| compound | space group | system | theory | remark | formation energy [eV/atom] |
|---|---|---|---|---|---|
| BaInSb | Pnma, #62 | - | r2SCAN+D3(BJ)-ATM | - | -0.92 |
| Pd3C | R-3c, #167 | - | HSE06 | - | 0.07 |
| La3Y2ScO6 | C2/m, #12 | - | revTPSS | doubtful: it includes the strain energy of another functional's geometry | -2.85 |
| Sr4Bi2S | I4/mmm, #139 | - | PET-OMat-S (machine-learned potential) | - | -1.18 |
| Hf4ZrC5 | I4/m | - | PBEsol | - | -0.99 |
| ordered Zr2Co2Al0.5Ga0.5 | C2/m, #12 | - | PBEsol | doubtful: it relaxed to a cell whose proportions differ from the given one's by over 8% | -0.50 |
| BiSb5Se6Te3 | Cm | - | HSE06+D3(BJ) | doubtful: it includes the strain energy of another functional's geometry | -0.20 |
| MgY2ZnCd3 | Cm, #8 | - | PBEsol | - | -0.30 |
| Ag3Pd3InSb | Imm2, #44 | - | MS-PBEl | - | -0.22 |
| Hf4Zr2AlAs2 | Amm2, #38 | - | PET-OMat-S (machine-learned potential) | - | -0.59 |
| Fe3CoNi6 | P21/m | - | r2SCAN+rVV10 | doubtful: it includes the strain energy of another functional's geometry | -0.08 |
| ZrTi2Sn2Se10 | C2/m, #12 | 2D slab, 1 monolayer | r2SCAN+D3(BJ) | - | -0.90 |